First-principles data

With PBE0-D3(BJ) on r2SCAN+rVV10 geometries, we obtain for the reaction La-O + HF → La-F + H-O of one molecule with one La-O bond in a-La₂O₃ (at one 2.39 Å bond picked for a low transition state and for a low product, with the attacked La bonded to 6 O, and the leaving O to 3 La at angles of 105° and 106° to the bond) (remark: a learned potential made the glass) a calculated gap of the cell at Γ (before the molecule comes) of 5.65 eV.
Calculations on the reaction Si-N + H2 → Si-H + H-N of one molecule with one Si-N bond in a-SiOCN (11 at.% H, Si₄₀O₄₀N₁₈C₁₀H₁₄ supercell) (at one 1.71 Å bond picked as typical, with the attacked Si bonded to 1 O and 3 N, and the leaving N to 3 Si at angles of 117° and 135° to the bond) with PBE0-D3(BJ) on r2SCAN+rVV10 geometries (remark: the glass is a bond-switching model; the attacked bond doesn't fully break; a higher saddle may lie on the way) yield a calculated gap of the cell at Γ (at the transition state) of 6.04 eV.
With PBE0-D3(BJ) on r2SCAN+rVV10 geometries, we obtain for the reaction Si-N + H2O → Si-OH + H-N of one molecule with one Si-N bond in hydrogenated amorphous silicon carbon nitride (SiCN:H) with 39 at.% H (model composition Si₃₆N₂₂C₂₈H₅₄) (at one 1.72 Å bond picked as typical, with the attacked Si bonded to 3 N and 1 C, and the leaving N to 1 H and 2 Si at angles of 118° and 128° to the bond) (remark: the glass is a bond-switching model) a calculated gap of the cell at Γ (before the molecule comes) of 5.67 eV, a calculated gap of the cell at Γ (with the molecule beside it, before it reacts) of 5.64 eV and a calculated gap of the cell at Γ (in the product) of 5.67 eV.
With PBE0-D3(BJ) on r2SCAN+rVV10 geometries, we obtain for the reaction Si-O + H2O → Si-OH + H-O of one molecule with one Si-O bond in a-Na₂Si₂O₅ (at one 1.58 Å bond picked as typical, with the attacked Si bonded to 4 O, and the leaving O to 1 Si and 3 Na at angles of 92°, 108° and 132° to the bond) (remark: a learned potential made the glass; the attacked bond doesn't fully break) a calculated gap of the cell at Γ (at the transition state) of 6.11 eV and a calculated gap of the cell at Γ (in the product) of 6.10 eV.
Calculations on the reaction Zr-O + HF → Zr-F + H-O of one molecule with one Zr-O bond in a-Zr₂Al₂O₇ (at one 2.22 Å bond picked for a low product, with the attacked Zr bonded to 7 O, and the leaving O to 3 Zr at angles of 87° and 104° to the bond) with PBE0-D3(BJ) on r2SCAN+rVV10 geometries (remark: a learned potential made the glass) yield a calculated gap of the cell at Γ (before the molecule comes) of 6.20 eV.
Calculations on the reaction P=O + HF → P(F)-OH of one molecule with one P=O bond in BPSG oxide with atomic ratios B/Si = 3/14 and P/Si = 2/14 (simulation cell Si₂₈B₆P₄O₇₅) (at one 1.46 Å bond picked for a low transition state and for a low product, with the attacked P bonded to 4 O, and the double bond's O to 1 P) with PBE0-D3(BJ) on r2SCAN+rVV10 geometries (remark: the glass is a bond-switching model; the highest of 2 saddles) yield a calculated gap of the cell at Γ (at the transition state) of 7.70 eV.
With PBE0-D3(BJ) on r2SCAN+rVV10 geometries, we obtain for the reaction Si-N + NH3 → Si-NH2 + H-N of one molecule with one Si-N bond in a-Hf₂Si₂O₅N₂ (at one 1.7 Å bond picked as typical, with the attacked Si bonded to 2 O and 2 N, and the leaving N to 3 Si at angles of 122° and 123° to the bond) (remark: a learned potential made the glass; the attacked bond doesn't fully break; a higher saddle may lie on the way) a calculated gap of the cell at Γ (at the transition state) of 4.57 eV.
Calculations on the reaction Si-C + HBr → Si-Br + H-C of one molecule with one Si-C bond in a-SiBCN (8 at.% H, Si₂₈B₂₄N₅₄C₈H₁₀ supercell) (at one 1.77 Å bond picked for a low product, with the attacked Si bonded to 2 N and 1 C, and the leaving C to 1 B and 2 Si at angles of 110° and 117° to the bond) with PBE0-D3(BJ) on r2SCAN+rVV10 geometries (remark: the glass is a bond-switching model; this glass's gap and easiest reactions may be those of defects; the molecule splits at another bond first; the attacked bond doesn't fully break) yield a calculated gap of the cell at Γ (in the product) of 3.93 eV.
Calculations on the reaction Ge-S + HF → Ge-F + H-S of one molecule with one Ge-S bond in a-GeS₂ (at one 2.27 Å bond picked as typical, with the attacked Ge bonded to 4 S, and the leaving S to 2 Ge at an angle of 82° to the bond) with PBE0-D3(BJ) on r2SCAN+rVV10 geometries (remark: a learned potential made the glass) yield a calculated gap of the cell at Γ (before the molecule comes) of 3.00 eV, a calculated gap of the cell at Γ (with the molecule beside it, before it reacts) of 2.93 eV, a calculated gap of the cell at Γ (at the transition state) of 3.04 eV and a calculated gap of the cell at Γ (in the product) of 2.99 eV.
Calculations on the reaction Si-O + HCl → Si-Cl + H-O of one molecule with one Si-O bond in amorphous Si-O-C network in which 9% of the atoms are C and none are H (model stoichiometry Si₄₂C₁₀O₆₄) (at one 1.63 Å bond picked as typical, with the attacked Si bonded to 4 O, and the leaving O to 2 Si at an angle of 134° to the bond) with PBE0-D3(BJ) on r2SCAN+rVV10 geometries (remark: the glass is a bond-switching model; the attacked bond doesn't fully break) yield a calculated gap of the cell at Γ (at the transition state) of 6.79 eV and a calculated gap of the cell at Γ (in the product) of 7.22 eV.
Calculations on the reaction P=O + NH3 → P(NH2)-OH of one molecule with one P=O bond in PSG with a 1:8 P:Si atomic ratio (modeled as Si₃₂P₄O₇₄) (at one 1.45 Å bond picked for a low transition state, with the attacked P bonded to 4 O, and the double bond's O to 1 P) with PBE0-D3(BJ) on r2SCAN+rVV10 geometries (remark: the glass is a bond-switching model) yield a calculated gap of the cell at Γ (before the molecule comes) of 7.85 eV, a calculated gap of the cell at Γ (with the molecule beside it, before it reacts) of 7.82 eV, a calculated gap of the cell at Γ (at the transition state) of 6.96 eV and a calculated gap of the cell at Γ (in the product) of 7.02 eV.
Calculations on the reaction Ge-O + HF → Ge-F + H-O of one molecule with one Ge-O bond in a-GeO₂ (at one 1.76 Å bond picked as typical, with the attacked Ge bonded to O at 1.75, O at 1.76, O at 1.77 and O at 1.77 Å, and the leaving O to 2 Ge at an angle of 126° to the bond) with PBE0-D3(BJ) on r2SCAN+rVV10 geometries (remark: a learned potential made the glass; the attacked bond doesn't fully break) yield a calculated gap of the cell at Γ (at the transition state) of 5.69 eV and a calculated gap of the cell at Γ (in the product) of 5.51 eV.